Calculated properties

compound  symmetry  case  method  result
monoclinic RhAlLa<sub>2</sub>O<sub>6</sub> (121)  No. 11  -  r²SCAN  specific surface energy 1.41 J/m²
La2Th  I4/mmm  -  r2SCAN+rVV10  atomic volume 34.4 Å3/atom
orthorhombic Ga<sub>3</sub>InAs<sub>3</sub>P  No. 31  -  r2SCAN+rVV10  atomic volume 23.1 Å3/atom
orthorhombic PtMnB  No. 63  -  r²SCAN  crystallographic density D<sub>x</sub> 12.47 g/cm³; energy relative to competing phases 110 meV atom⁻¹; E<sub>coh</sub> 5.44 eV atom⁻¹; total density of states (TDOS) at E<sub>F</sub> 0.36 per eV per atom
orthorhombic SiS<sub>2</sub> (210)  -  -  r2SCAN+rVV10  specific surface energy 0.12 J/m²
monoclinic PtTe<sub>5</sub>  No. 10  -  HSE  calculated E<sub>g</sub> 0.00 eV
hexagonal TiScSb  No. 194  -  r2SCAN+rVV10  largest site-resolved magnetic moment 1.26 μB; μ_0M_s 0.00 T; magnitude of the spin polarisation of the Fermi-level density of states 0.00 %; energy of the lowest non-ferromagnetic order relative to the ferromagnetic state -71 meV per magnetic atom
hexagonal Ag<sub>3</sub>Ti  No. 194  -  OFR2  calculated E<sub>g</sub> 0.00 eV
tetragonal AlCd<sub>2</sub>LiTe<sub>4</sub>  No. 82  -  HSE  calculated min. direct gap 2.30 eV
FeCoSi2  P21  (100) surface  RPBE  RPBE E<sub>ads</sub>(H<sub>2</sub>, molecular) -0.51 eV
Ti2GeSi3  C2  -  r²SCAN  crystallographic density D<sub>x</sub> 4.84 g/cm³; energy relative to competing phases 67 meV atom⁻¹; E<sub>coh</sub> 5.01 eV atom⁻¹; total density of states (TDOS) at E<sub>F</sub> 0.36 per eV per atom
trigonal Co<sub>3</sub>Fe<sub>2</sub>Si  No. 164  -  r²SCAN  largest site-resolved magnetic moment 3.11 μB; μ_0M_s 1.89 T; magnitude of the spin polarisation of the Fermi-level density of states 34 %; energy of the lowest non-ferromagnetic order relative to the ferromagnetic state 108 meV per magnetic atom